| Compound | Space group | Theory | Result |
|---|---|---|---|
| cubic FeGaGe | F$\bar{4}$3m, #216 | GGA-PBEsol | min. optical phonon freq. at Γ (imag. as negative) 189.2 cm-1 |
| CaMgSe2 | R-3m | WC | electron effective mass 0.42 m_0 |